the gas-phase dissociative ionization e⁻ + SH(NEtMe) → S(NEtMe)⁺ + H + 2 e⁻ was studied in CCSD(T)//ωB97X-D3(BJ) (remark: not checked against measurements), where its thermochemical threshold energy at 0 K equals 10.43 eV.
cubic ceria (CeO2) (space group Fm-3m, No. 225) (CaF2-type, under uniaxial tensile stress along [111]) was studied in RPBE (remark: the same calculation in r2SCAN missed its lab check), where its ideal tensile strength (first peak of the true stress) equals 6.84 GPa.
Within rev-vdW-DF2//r2SCAN+rVV10, Al(NMe2)3 adsorbed on amorphous SiO2 with 4.1 OH per nm² (undissociated, 0.69 molecules/nm²) (remark: the same calculation in r2SCAN+rVV10 missed its lab check; one small patch, and a learned potential made the glass; counts from the monomer, though the vapour can be largely dimers; the surface is metastable, as it has a lower form; at best metastable, as a reacted form is lower in r2SCAN+rVV10) is found to have an adsorption energy (negative if bound) of -1.29 eV.
A Cl atom (in BCl2; bonded to B) of reacted BCl3 (split into BCl2 (on Ni and Si) and Cl (on Si)) on pristine NiSi(010) in the Pnma setting with b as the smallest lattice parameter (coverage 0.89 × 10¹⁴ cm⁻²) was studied in r2SCAN ΔSCF on r2SCAN+rVV10 geometries (remark: its lab check passed, but had no case like this; the thin slab distorts; the surface is metastable, as it has a lower form; other products may be lower), where its core-level Cl 2p3/2 binding energy (from the Fermi level, calibrated to one measured line) equals 198.46 eV.
The reaction BH3(g) + H* → BH2* + H2(g) (exchange with a surface group; the two bonds swap partners) at a surface Si atom on H-passivated Si(110) (in-plane supercell area 1.25 nm²) was studied in ωB97M-V//r2SCAN+rVV10 with a CCSD(T) cluster correction (remark: not checked against measurements), where its adsorption energy before reaction (negative if bound) equals -0.56 eV, its reaction energy (from the separated reactants to the separated products) equals 0.18 eV, its reaction energy (from the separated reactants to the adsorbed products, before desorption) equals 0.13 eV and its desorption energy of the gaseous product equals 0.05 eV.
An In atom (bonded to 4 O and 1 H; to 5 O without the defect; 2.05 Å from the defect) at an O vacancy holding one H (charge -1; as H on metal; the missing O was bonded to 2 In, 1 Ga and 1 Zn; nearest metals In at 2.1 Å, Zn at 2.1 Å, Ga at 2.1 Å, In at 2.2 Å and Zn at 3.3 Å) in amorphous oxide with a metal composition of In:Ga:Zn = 2:1:3 was studied in LAK on r2SCAN geometries (remark: such values missed their lab check, which had only other elements; a learned potential made the glass; metals trap two of the electrons, and in HSE06 such forms are almost never as stable as charge +1; includes a lasting rearrangement of the glass), where its quadrupole coupling C_Q of ¹¹⁵In equals -330 MHz.
the reaction CH3N* → CH2N* + H* on Si-terminated ZrSi2(021) (axes c < a < b) was studied in optB88-vdW//rev-vdW-DF2 (remark: not checked against measurements), where its reaction energy (each species adsorbed separately) equals 0.27 eV.
the aqueous cleavage of the Si-O bond of Si(OSi(OH)3)F2-OSi(OH)3 (a cluster model of SiO2) by H3PO4 (3 additional explicit water molecules, 1 M etchant, associative mechanism) was studied in ωB97M-V/SMD//B3LYP-D4 (remark: this method missed its lab check), where its electronic energy of the reactant complex relative to the separated reactants equals -59.7 kJ/mol, its electronic energy of the first transition state relative to the separated reactants (Si-O forms) equals -56.2 kJ/mol, its electronic energy of the intermediate relative to the separated reactants (adduct) equals -63.1 kJ/mol, its electronic energy of the second transition state relative to the separated reactants (Si-O breaks and 2 H transfers) equals -11.4 kJ/mol and its electronic energy of the product complex relative to the separated reactants equals -39.6 kJ/mol.
NH on Si-terminated NiSi2(111) was studied in rev-vdW-DF2, where its shortest bond from adsorbate N to surface Si equals 1.89 Å, its shortest bond from adsorbate N to surface Ni equals 2.08 Å and its N-H bond length within the adsorbate equals 1.03 Å.
The vacancy-mediated jump of one Mn solute atom into an adjacent vacant Al site in cubic aluminum (Al) (space group Fm-3m, No. 225) (jump vector (0, 0.5, 0.5) in fractional coordinates, jump length 2.83 Å) was studied in r²SCAN (remark: not checked against measurements), where its energy barrier equals 1.01 eV.
Hf0.5Zr0.5O2:Tm (Pca2₁, 18.8% cation-site substitution, 4.69% of O sites vacant for charge balance) (cell and ions relaxed to zero stress, single Hf13Zr13Tm6O61 SQS cell, single-domain state, 1 along the long axis, 3 along P measured from the fluorite phase) was studied in r2SCAN+rVV10 (remark: not checked against measurements; the polar phase is strongly distorted), where its piezoelectric constant d33 equals -1.1 pm/V, its piezoelectric constant d31 equals 1.7 pm/V, its piezoelectric constant d32 equals -2.0 pm/V, its piezoelectric constant d15 equals 3.6 pm/V, its piezoelectric constant d24 equals 10.8 pm/V and its piezoelectric constant d33,f of a clamped film (along c) equals -1.32 pm/V.
An O atom (bonded to 2 In and 2 Ga at 1.90 to 2.39 Å) in amorphous InGaZnO4 of low density (5.53 g/cm³) (defect-free, quenched sample 8) was studied in r²SCAN (remark: such values missed their lab check; a learned potential made the glass), where its quadrupole coupling C_Q of ¹⁷O equals 1.69 MHz and its field-gradient asymmetry η equals 0.57.
Within HSE06-D3(BJ)//r2SCAN+rVV10, the ligand transfer F* + NbCl5 → Cl* + NbFCl4, which hands Cl to a top Ga atom (originally bonded to 3 F and 2 O) on fluorinated beta-Ga2O3(010), 11.6 F/nm² (1.37 nm² slab cell) (remark: not checked against measurements; the ligand ends on another atom; the surface is metastable, as it has a lower form) is found to have a reaction energy (from the separated reactants to the separated products) of -0.58 eV and a desorption energy of the gaseous product of 0.95 eV.
Within ωB97X-D3(BJ), the pre-reaction complex of the gas-phase reaction HfCl4 + SiH(OSiH3)3 → HfHCl3 + SiCl(OSiH3)3 (singlet; second reactant: a molecular model of a hydride; surface modeled: silica) is found to have a Hf-Cl distance (bond that the reaction breaks) of 2.36 Å, a Hf-Cl Mayer bond order (bond that the reaction breaks) of 1.04, a Si-H distance (bond that the reaction breaks) of 1.46 Å, a Si-H Mayer bond order (bond that the reaction breaks) of 0.96, a Hf-H distance (bond that the reaction forms) of 3.15 Å and a Hf-H Mayer bond order (bond that the reaction forms) of 0.03.
Within rev-vdW-DF2, Al-terminated θ-CuAl2(001) with an adlayer of Si atoms (slab cell with a surface area of 1.46 nm²) (remark: not checked against measurements; the surface itself rearranges) is found to have a mean formation energy per adsorbate (10.9 per nm², against SiH4(g) and H2(g)) of 0.00 eV.
The Ge_Si-V_N complex in beta-silicon nitride (space group P6_3/m, No. 176) (N site type: 3 × Si at mean 1.74 Å, spin polarization 1 μB at q = -2 and 0 μB at q = -3, metastable minimum used for q = -3) was studied in DD-r2SCAN, where its mass-weighted displacement ΔQ between the charge states (-2/-3) equals 2.41 amu^½ Å and its largest displacement of an atom between the charge states (-2/-3) equals 0.23 Å.
Within HSE06 + Boltzmann transport with a constant relaxation time, B2 BePd (space group Pm-3m, No. 221) (r2SCAN-relaxed structure) (remark: the same calculation in r2SCAN missed its lab check on Hall coefficients for a constant mean free path; the lattice has imaginary phonons at 295 K in one or more functionals; the mean Hall coefficient's sign depends on the scattering that is assumed) is found to have an ordinary weak-field Hall coefficient at 295 K (negative if electron-like) of 0.600 ×10⁻¹⁰ m³/C.
Within LAK on r2SCAN geometries, an O atom (bonded to 4 In and 1 Ga at 1.93 to 2.49 Å) in amorphous oxide with a metal composition of In:Ga:Zn = 2:2:1 (non-defective cell, melt-quench realization 2) (remark: such values missed their lab check; a learned potential made the glass) is found to have a quadrupole coupling C_Q of ¹⁷O of 1.62 MHz.
gaseous CoCl2(C2H4)⁻ (triplet, anion of: dichloro(ethylene)cobalt) was studied in ωB97X-D3(BJ), where its Co-Cl distance (center to ligand) equals 2.268 Å, its Co-C distance (center to ligand) equals 2.025 Å, its C2H4-Co-Cl angle equals 119 degrees and its Cl-Co-Cl angle equals 122 degrees.
Within HISS + transition-state theory with a kT/h prefactor, a regular O atom near the interface of amorphous Al2O3 on amorphous InGaZn4O7 (1.3 Å into the amorphous Al2O3 from interface 2, total charge +1, reaction: O-H → H on another O, sought towards the channel's middle) (remark: one path at one site in one model; the products have a lower arrangement; not checked against measurements) is found to have a log10 of the zero-point-corrected reverse rate per second (at 125 °C) of 9.8 and a log10 of the zero-point-corrected reverse rate per second (at 400 °C) of 11.3.
Within ωB97M-V/SMD//B3LYP-D4, the second transition state for Si–O bond breaking in SiO2 etching by liquid water (cluster model Si(OH)3-OSiH3) (no further explicit waters, etchant at 1 mol/L, associative path; at this point: Si-O breaks and H transfer) is found to have a Si-O Wiberg bond order (bond to the leaving group) of 0.36, an intrinsic atomic orbital charge on the central Si of 1.91 e and an intrinsic atomic orbital charge on the leaving O of -0.97 e.
The reaction O-[C5H13O2Si]* + Hf(NMe2)4 → O-Hf(NMe2)3* + [C5H13O2Si]NMe2* (Hf(NMe2)4 = tetrakis(dimethylamido)hafnium) at a full inhibitor layer of trimethoxy(propyl)silane (bound by Si(nPr)(OMe)3 + H* → SiC5H13O2* + CH4O; 2.5 per nm²) on a-HfO2 with an OH site density of 6.7 sites/nm² (1.19 nm² supercell, gas pressure 10 Pa) was studied in transition-state theory on r2SCAN+rVV10 (remark: not checked against measurements; from a constrained structure, not a true saddle; one patch of a glass that a learned potential made; with estimated vibrations), where its log10 of the prefactor of the reaction from the adsorbed state in s⁻¹ (250 °C) equals 7.5 and its log10 of the rate constant of the reaction from the adsorbed state in s⁻¹ (250 °C) equals -26.0.
the decomposition of surface-bound CHCCCH2CHC to surface-bound CHCCCHCHC and hydrogen adatom on Rh(211) was studied in optB88-vdW//rev-vdW-DF2 (remark: not checked against measurements), where its reaction energy (each species adsorbed separately) equals -0.05 eV.
An Au_Ti center in rutile titanium dioxide was studied in HSE06, where its distance from the Au atom to its nearest neighbour, O (charge +1) equals 1.97 Å, its displacement of the Au atom from the lattice site (charge +1) equals 0.00 Å, its distance from the Au atom to its nearest neighbour, O (charge -1) equals 1.99 Å, its displacement of the Au atom from the lattice site (charge -1) equals 0.00 Å, its distance from the Au atom to its nearest neighbour, O (charge -2) equals 2.11 Å and its displacement of the Au atom from the lattice site (charge -2) equals 0.00 Å.